Computed values

According to DFT (PBEsol), the band of the bend of OH bonded to Si (mixed with the motion of the slab's own bonds; the 3rd highest in wavenumber of 3 such; one mode per cell) at the reacting site before the step O-H* + O-Hf(OH)3* → (O)2Hf(OH)2* + H2O (earlier: HfCl4 binds at O-H and loses Cl as HCl, then H2O replaces the grafted group's Cl with OH, releasing HCl (three times)) on SiO2 (amorphous, surface OH: 4.1 nm⁻²) (1.5 nm² surface cell) (remark: not checked against measurements; one small patch, and a learned potential made the glass; rough, from few k-points) has a sum of the two in-plane components of the infrared intensity per cell of 260 km/mol.

According to DFT (PBEsol), the band of the antisymmetric Hf-N stretch of N bonded to two C and Hf (mixed with the rock of CH3 bonded to C; rock of CH3 bonded to N; one mode per cell) at the reacting site after the step N-H* + Hf(NEtMe)4 → N-Hf(NEtMe)3* + HNEtMe on Si(100)-(2×1) with 0.5 ML NH2 and 0.5 ML H (one of each on every dimer, NH2 all on one side of the row) (1.2 nm² surface cell) (remark: not checked against measurements; the product may have lower forms) has an I_IR per cell (E ⊥ surface) of 4.6 km/mol.

According to HSE06-D3(BJ), the band of the bend of OH bonded to two Zr (mixed with the antisymmetric Zr-O stretch of OH bonded to two Zr; the 3rd highest in wavenumber of 4 such; 4 modes per cell) on hydroxylated (001) face of monoclinic-phase ZrO2 with bridge-bonded OH at an areal density of 7.5 nm⁻² (1.1 nm² surface cell) (remark: not checked against measurements; less sure, as it couples to atoms that were held) has an I_IR per cell (E ⊥ surface) of 140 km/mol.

At the rev-vdW-DF2 level, the band of the antisymmetric Al-C stretch of CH3 bonded to Al (mixed with the skeletal bend at Al bonded to two C and two O; one mode per cell) at the reacting site before the step AlMe2* → AlMe* + Me* (earlier: AlMe3 monomer dissociates at its bond to Me) on bare amorphous InGaZnO4 (1.2 nm² cell) (remark: not checked against measurements; one small patch, and a learned potential made the glass) shows an I_IR per cell (E ⊥ surface) of 0.2 km/mol.

At the DFT (PBEsol) level, the band of the O-H stretch of OH bonded to Ga (2 modes per cell) at the reacting site after the step O-H* + MoO2Cl2 → O-MoO2Cl* + HCl on GaAs(110) passivated with one OH group on every outermost Ga and one H atom on every outermost As (1.4 nm² surface cell) (remark: not checked against measurements; the product may have lower forms; rough, from few k-points) shows a sum of the two in-plane components of the infrared intensity per cell of 16 km/mol.

According to r2SCAN+rVV10, the band of the antisymmetric Hf-O stretch of O bonded to three Hf and Mo (mixed with the Hf-F stretch of F bonded to Hf and Mo; one mode per cell) at the reacting site after the step MoF6 → MoF5* + F* on HfO2(-111) (monoclinic, clean surface) (1.3 nm² surface cell) (remark: not checked against measurements; other bonds also changed, which the equation doesn't show; the product may have lower forms; less sure, as it couples to atoms that were held) has an I_IR per cell (E ⊥ surface) of 3.6 km/mol.

At the rev-vdW-DF2 level, the band of the Si-N stretch of NH2 bonded to Hf and Si (4 modes per cell) at the reacting site before the step N-H* + N-HfCl3* → (N)2HfCl2* + HCl (earlier: HfCl4 binds at N-H and loses Cl as HCl) on β-phase Si3N4 (0001) surface with areal densities of 6.0 NH2/nm² and 6.0 NH/nm² (1.5 nm² surface cell) (remark: not checked against measurements) shows an I_IR per cell (E ⊥ surface) of 160 km/mol.

At the r2SCAN+rVV10 level, the band of the antisymmetric Si-Cl stretch of Cl bonded to Si (mixed with the bend of GeH bonded to three Ge; 2 modes per cell) at the reacting site after the step SiH2Cl2(g) → SiHCl2* + H* (at the two atoms of one dimer (bare Ge and bare Ge)) on clean Ge(001)-(2×1) surface (2.6 nm² surface cell) (remark: not checked against measurements; the product may have lower forms) shows an I_IR per cell (E ⊥ surface) of 0.0 km/mol.